DFT results

The V(Fe)^{×} defect in YScFe4 [#216] (24-atom supercell, referenced to the pure elements) was studied in DFT (LDA) (remark: doubtful: it includes the strain energy of another functional's geometry), where its ΔEf equals 2.62 eV.
Within MACE-MPA-0 (machine-learned potential), the V(O)^{×} defect (next to 3 Al and 1 Cu) in ScCu2AlO4 [#164] (32-atom supercell, referenced to the pure elements) is found to have a ΔEf of 5.51 eV.
The V(N)^{×} defect (next to 2 Ge and 1 Si) in ordered Ge1.5Si1.5N4 [#174] (28-atom supercell, referenced to the pure elements) was studied in DFT-PBEsol (remark: doubtful), where its ΔEf equals 3.54 eV.
A neutral Ge vacancy (8-fold site) in HfGe2 [Cmcm] (30-atom cell, Ge-rich) was studied in DFT-PBEsol, where its ΔEf equals 1.07 eV.
Within SevenNet-0 (machine-learned potential), the P(As)^{×} defect (site 4 of 5) in Ga2Al5P2As5 [#8] (42-atom supercell, referenced to the pure elements) is found to have a ΔEf of -0.28 eV.
The V(S)^{×} defect (site 4 of 5) in ordered MoS1.25Te0.75 [#156] (36-atom supercell, referenced to the pure elements) was studied in DFT (r2SCAN) (remark: doubtful: it includes the strain energy of another functional's geometry), where its ΔEf equals 3.37 eV.
Within PBE+D3, the V(Ge)^{×} defect in GeSi2O6 [#5] (36-atom supercell, referenced to the pure elements) (remark: doubtful: it includes the strain energy of another functional's geometry) is found to have a ΔEf of 12.45 eV.
The V(S)^{×} defect (next to 1 Cu and 3 Zr) in LiCuZr4S8 [#119] (28-atom supercell, referenced to the pure elements) was studied in DFT-PBEsol (remark: doubtful: it includes the strain energy of another functional's geometry), where its ΔEf equals 4.00 eV.
The V(O)^{×} defect (site 3 of 3) in theta-aluminium oxide [#12] (supercell size: 30 atoms, chemical potential limit: O-rich) was studied in DFT-PBEsol, where its ΔEf equals 6.75 eV.
The V(W)^{×} defect (site 2 of 3) in ordered W0.75Mo0.25Te2 [#25] (24-atom supercell, referenced to the pure elements) was studied in rev-vdW-DF2, where its ΔEf equals 2.37 eV.
A neutral Cd interstitial in zinc-blende CdTe [F-43m] (32-atom cell, Cd-rich) was studied in DFT-PBE, where its ΔEf equals 1.60 eV.
Within r²SCAN+rVV10, the O(i)^{×} defect in In3Ga2AlAs6 [#8] (36-atom supercell, referenced to the pure elements) (remark: doubtful: it includes the strain energy of another functional's geometry) is found to have a ΔEf of -1.99 eV.
The V(Bi)^{×} defect (next to 4 Ga) in InGa2Bi3 [#156] (24-atom supercell, referenced to the pure elements) was studied in DFT-PBE, where its ΔEf equals 1.77 eV.
The Si(Os)^{×} defect in B20 osmium monosilicide (supercell size: 32 atoms, chemical potential limit: Si-rich) was studied in PET-OMat-S (machine-learned potential), where its ΔEf equals 0.66 eV.
Within DFT (r2SCAN), the V(Ca)^{×} defect (4-fold site) in Ca2AuN [#11] (32-atom supercell, referenced to the pure elements) (remark: doubtful: it includes the strain energy of another functional's geometry) is found to have a ΔEf of 4.67 eV.
A neutral Al vacancy (site 7 of 8) in GaAl11 [Amm2] (36-atom cell, Ga-rich) was studied in PET-OMAD-S (machine-learned potential), where its ΔEf equals 0.62 eV.
A neutral K vacancy (next to 6 Cl) in K3Cl2Br [P-6m2] (24-atom cell, from the pure elements) was studied in PW91 (remark: doubtful: it includes the strain energy of another functional's geometry), where its ΔEf equals 4.65 eV.
Within MACE-MPA-0+D3(BJ) (machine-learned potential), the Te(Se)^{×} defect (site 7 of 7) in ordered WSe1.75Te0.25 [#6] (24-atom supercell, referenced to the pure elements) is found to have a ΔEf of 0.83 eV.
A neutral Zn vacancy in CdZnSeTe [Cm] (under +2.25% of biaxial strain in the (11-20) plane (on the ordered crystal's own axes), 32-atom cell, from the pure elements) was studied in PBEsol+D3(BJ), where its ΔEf equals 2.10 eV.
Within SevenNet-l3i5 (machine-learned potential), the O(i)^{×} defect in ordered In0.5Ga0.25Al0.25N [#82] (32-atom supercell, referenced to the pure elements) is found to have a ΔEf of 0.93 eV.
The N(i)^{×} defect in Ti2HfCN2 [#139] (30-atom supercell, referenced to the pure elements) was studied in DFT-PBE, where its ΔEf equals 2.65 eV.
The V(Sb)^{×} defect (next to 6 Te) in a sheet of Sb2SeTe2 (35-atom supercell, referenced to the pure elements) was studied in DFT (r2SCAN) (remark: doubtful: it includes the strain energy of another functional's geometry), where its ΔEf equals 1.62 eV.
Within PBE+D2, the V(Se)^{×} defect (site 2 of 3) in ordered SnS0.5Se1.5 [#156] (24-atom supercell, referenced to the pure elements) (remark: doubtful: it includes the strain energy of another functional's geometry) is found to have a ΔEf of 1.38 eV.
The V(S)^{×} defect (site 3 of 6) in ordered W0.25Mo0.75S1.5Se0.5 [#8] (24-atom supercell, referenced to the pure elements) was studied in PBE+D3(BJ), where its ΔEf equals 3.36 eV.
The Li(i)^{×} defect in ordered GaSe0.75S0.25 [#156] (32-atom supercell, referenced to the pure elements) was studied in PBEsol+D3(BJ) (remark: doubtful: it includes the strain energy of another functional's geometry), where its ΔEf equals -0.53 eV.
The V(P)^{×} defect (site 3 of 6) in GaAl5P6 [#1] (48-atom supercell, referenced to the pure elements) was studied in PBE+D4 (remark: doubtful: it includes the strain energy of another functional's geometry), where its ΔEf equals 4.38 eV.
The V(O)^{×} defect (next to 3 Sn) in ordered Sn0.75Si0.25O2 [#148] (24-atom supercell, referenced to the pure elements) was studied in DFT (r2SCAN) (remark: doubtful: it includes the strain energy of another functional's geometry), where its ΔEf equals 3.96 eV.
The V(Te)^{×} defect in ordered GaTe0.5Se0.5 [#186] (32-atom supercell, referenced to the pure elements) was studied in r²SCAN+D3(BJ), where its ΔEf equals 2.61 eV.
Within DFT-PBE, the Ga(i)^{×} defect in lithium gallium sulfide (LiGaS2) [#160] (28-atom supercell, referenced to the pure elements) is found to have a ΔEf of 1.28 eV.
The V(N)^{×} defect (site 1 of 8) in Hf2ZrSi3N8 [#1] (28-atom supercell, referenced to the pure elements) was studied in MACE-MPA-0 (machine-learned potential), where its ΔEf equals 2.88 eV.
Within DFT (r2SCAN), the V(Ge)^{×} defect in Si4GeC3 [#215] (32-atom supercell, referenced to the pure elements) (remark: doubtful) is found to have a ΔEf of 1.55 eV.
The V(In)^{×} defect (next to 6 Au, 1 Hf, 2 In and 3 Zr) in ordered Hf0.5Zr1.5Au3In3 [#42] (32-atom supercell, referenced to the pure elements) was studied in revPBE (remark: doubtful: it includes the strain energy of another functional's geometry), where its ΔEf equals 1.58 eV.